DFT results

bare W(110), (cyclopentadienyl)tris(dimethylamido)hafnium adsorbed on a full inhibitor layer of ethanol (bound by EtOH → C2H5O* + ½ H2; 6.7 per nm²), less one molecule per cell,, 1.48 nm² cell, gas at 10 Pa by transition-state theory on rev-vdW-DF2//r2SCAN+rVV10 (remark: not checked against measurements; its electronic state is in doubt; the reference layer relaxed to a lower form; with estimated vibrations) => log10 of the equilibrium fractional coverage by the intact molecule, ignoring reactions (250 °C) -9.4
amorphous HfO2 with 6.7 OH per nm², (cyclopentadienyl)tris(dimethylamido)hafnium adsorbed on a full inhibitor layer of ethanol (bound by EtOH + OH* → C2H5O* + H2O; 5.9 per nm²), less one molecule per cell,, 1.19 nm² cell, gas at 10 Pa by transition-state theory on rev-vdW-DF2//r2SCAN+rVV10 (remark: not checked against measurements; one patch of a glass that a learned potential made; with estimated vibrations) => log10 of the equilibrium fractional coverage by the intact molecule, ignoring reactions (250 °C) -8.5